First-principles data

According to r²SCAN+rVV10, YBiTe4 [P4/nmm] has a magnetic moment per atom of 0.00 μB per atom.

According to DFT (r2SCAN), NaGa(SO4)2 [C2/m] has a static εr of 7.3.

According to DFT (r2SCAN), Mg3MoN4 [Pmn21, no. 31] has a computed bandgap of 3.45 eV.

According to hybrid DFT (HSE06), Rb2LiBiF6 [P4/mmm, no. 123] has an atomic volume of 17.0 Å3/atom.